Formula	Symmetry	Case	Functional	Result
AlCa2Pt4Sn3	#115	119Sn Mössbauer spectrum	DFT-r2SCAN	average isomer shift relative to CaSnO3 or SnO2 1.58 mm/s
YAlO3	Pnma	-	GW (G0W0@r2SCAN)	calculated minimum direct energy gap 8.37 eV; quasiparticle weight at the valence band maximum 0.80; CBM quasiparticle weight Z 0.84; calculated Eg (with SOC) 8.36 eV; calculated minimum direct band gap with spin-orbit coupling 8.36 eV
MoNi6Sc	#25	-	DFT-r2SCAN	electric field gradient (EFG) Vzz at scandium nuclei 0.45 ×10²¹ V/m²; asymmetry parameter η of the Sc EFG tensor 0.83; abs(CQ) for Sc 2.38 MHz; Sc NQR frequency ν_NQR (highest line) 0.473 MHz; electric field gradient (EFG) Vzz at molybdenum nuclei 3.11 ×10²¹ V/m²; asymmetry parameter η of the Mo EFG tensor 0.49
AuBa4Sr2	#12	-	DFT-r2SCAN	nearest-neighbour bond length d(Sr–Au) 3.16 Å; nearest-neighbour bond length d(Ba–Au) 3.22 Å; nearest-neighbour spacing d(Ba–Ba) 4.42 Å
Ba3MgSr	#221	-	DFT-r2SCAN	average volume per atom 53.6 A^3/atom
AuCoS2	#166	-	DFT-r2SCAN	ΔHf -0.44 eV/atom
Fe2O7Yb2	#227	-	r2SCAN+U	average volume per atom 11.1 A^3/atom
GdCoC	P42/mmc	-	DFT-r2SCAN	product of resistivity and electron mean free path along the least favourable axis 39.2 ×10⁻¹⁶ Ω m²